tetragonal Mg5Cd3S8 (magnesium cadmium sulfide) (#111) was studied in HSE (remark: doubtful: it includes the strain energy of another functional's geometry), where its energy relative to the P-4 order equals 1.116 meV/atom.